At the DFT-r2SCAN level, the (100) surface of TaW4Mo4 in I4/mmm, no. 139 (18.9 Å thin film) shows a mean distance to the nearest neighbour of 2.687 Å, a distance between the film's outermost nuclei of 17.32 Å and a shortest distance between two atoms of 2.536 Å. At the DFT-HSE06 level, a (100) slab of InSnBi (~9 Å thick) (remark: doubtful) shows a density of states within about 0.2 eV of the Fermi level of 0.423 states/eV per atom. According to DFT-r2SCAN, the (001) surface of B1 AgCl (10.9 Å thin film) has a mean distance to the nearest neighbour of 2.741 Å, a distance between the film's outermost nuclei of 8.489 Å and a shortest distance between two atoms of 2.714 Å. According to rev-vdW-DF2, the (110) surface of ordered Ga0.5Al0.5Sb in Pca21, no. 29 (10.6 Å thin film) has an ionization potential of 4.5 eV. At the WC level, ordered Ba0.25Sr0.75O in Amm2, no. 38 (remark: doubtful: it includes the strain energy of another functional's geometry) shows an energy of mixing from BaO and SrO in the P42/mnm structure of 9.282 meV/atom. According to DFT-r2SCAN, an Au-on-Cu substitution (AuCu) (next to 6 Cu and 6 Ir) in Ir3PtCu4 in C2/m, no. 12 (1 out of 16) has a density of states within about 0.4 eV of the Fermi level of 1.055 states/eV per atom. According to DFT (LDA), the (11-20) surface of NaCd4As3 in R-3m, no. 166 (8.9 Å thin film) has a density of states within about 0.2 eV of the Fermi level of 0.046 states/eV per atom. At the DFT-PBEsol level, the (001) surface of Ir2Rh in Immm, no. 71 (4.0 Å thin film) shows a calculated band gap of 0.0 eV.